Computed values

crystal, space group, case, functional, remark, result
InSn, P-6m2, -, LDA, -, density of states within about 0.2 eV of the Fermi level 0.475 states/eV per atom; mean Fermi velocity 12.75 10⁵ m/s
CrIr2(001) surface, Cmcm, t_film = 4.2 Å, HSE12, -, density of states within about 0.2 eV of the Fermi level 0.683 states/eV per atom
Sc2Co3Si(10-10) surface, P6_3/mmc, t_film = 8.6 Å, HSE06, -, density of states within about 0.2 eV of the Fermi level 0.310 states/eV per atom; spin polarisation near the Fermi level 21.89 %; largest spin moment on one atom 1.826 μB
NiCu8Ga6(10-11) surface, R-3, t_film = 11.0 Å, HSE06, -, density of states within about 0.2 eV of the Fermi level 0.265 states/eV per atom
Mg5In, Amm2, -, HSE06, -, density of states within about 0.2 eV of the Fermi level 0.379 states/eV per atom
RuInO4, -, "slab cut parallel to the (001) plane, ca. 8 Å thick, in the ordered crystal's own setting, outermost O sites occupied by S", PBEsol, -, density of states within about 0.2 eV of the Fermi level 0.509 states/eV per atom; spin polarisation near the Fermi level -4.47 %
InGa3AsSb3(010) surface, Cm, t_film = 13.8 Å, r2SCAN, doubtful, density of states within about 0.2 eV of the Fermi level 0.367 states/eV per atom
Mg3RhCu2In3, -, "slab cut parallel to the (10-10) plane, ca. 13 Å thick, in the ordered crystal's own setting, outermost In sites occupied by Hg", HSE06, -, density of states within about 0.2 eV of the Fermi level 0.306 states/eV per atom
Ga2Sn2Bi, P4/mbm, -, HSE06, -, density of states within about 0.2 eV of the Fermi level 0.420 states/eV per atom
NiAs-type aluminum phosphide(10-10) surface, -, t_film = 12.4 Å, LDA, -, density of states within about 0.2 eV of the Fermi level 0.245 states/eV per atom
Mn2ZrGe2(100) surface, I4/mmm, t_film = 3.8 Å, HSE06, -, density of states within about 0.2 eV of the Fermi level 0.375 states/eV per atom; spin polarisation near the Fermi level 5.48 %; largest spin moment on one atom 4.274 μB
MgInBi(001) surface, Pnma, t_film = 12.8 Å, WC, -, density of states within about 0.2 eV of the Fermi level 0.285 states/eV per atom